Computed values

DFT-r2SCAN run on LaY4Au5 (P4/mmm) finished: average net Bader charge per La atom = 1.41 e, average net Bader charge per Y atom = 1.74 e, average net Bader charge per Au atom = -1.68 e
DFT-r2SCAN run on Ca3Ga2Sn4 (C2/m) finished: average net Bader charge per Ca atom = 1.38 e, average net Bader charge per Ga atom = -0.28 e, average net Bader charge per Sn atom = -0.89 e
DFT-r2SCAN run on ZrVP (P4/nmm) finished: average net Bader charge per Zr atom = 1.32 e, average net Bader charge per V atom = 0.63 e, average net Bader charge per P atom = -1.95 e
DFT-r2SCAN run on Nb8Zn (I4/mmm) finished: average net Bader charge per Nb atom = 0.10 e, average net Bader charge per Zn atom = -0.78 e
r²SCAN+rVV10 run on BiNpBr6 (C2/m) finished: average net Bader charge per Bi atom = 1.54 e, average net Bader charge per Np atom = 1.97 e, average net Bader charge per Br atom = -0.58 e
r²SCAN+rVV10 run on CrPTeS3 (C2/m) finished: average net Bader charge per Cr atom = 1.28 e, average net Bader charge per P atom = 1.13 e, average net Bader charge per Te atom = -0.15 e, average net Bader charge per S atom = -0.75 e
DFT-r2SCAN run on Sc2PtSn (P2_1/m) finished: average net Bader charge per Sc atom = 1.59 e, average net Bader charge per Pt atom = -2.16 e, average net Bader charge per Sn atom = -1.01 e
r²SCAN+rVV10 run on BaCuInSe3 (Cmcm) finished: average net Bader charge per Ba atom = 1.43 e, average net Bader charge per Cu atom = 0.33 e, average net Bader charge per In atom = 1.26 e, average net Bader charge per Se atom = -1.01 e
DFT-r2SCAN run on Eu7H12Br2 (P-6) finished: average net Bader charge per Eu atom = 1.43 e, average net Bader charge per H atom = -0.70 e, average net Bader charge per Br atom = -0.80 e
DFT-r2SCAN run on SrScGa2Al2 (P-3m1) finished: average net Bader charge per Sr atom = 1.31 e, average net Bader charge per Sc atom = 1.41 e, average net Bader charge per Ga atom = -2.03 e, average net Bader charge per Al atom = 0.67 e
DFT-r2SCAN run on Mg8PtCu2 (C2/m) finished: average net Bader charge per Mg atom = 1.42 e, average net Bader charge per Pt atom = -4.45 e, average net Bader charge per Cu atom = -3.47 e
DFT-r2SCAN run on MgHf3Zn4 (Pmmm) finished: average net Bader charge per Mg atom = 1.55 e, average net Bader charge per Hf atom = 1.05 e, average net Bader charge per Zn atom = -1.17 e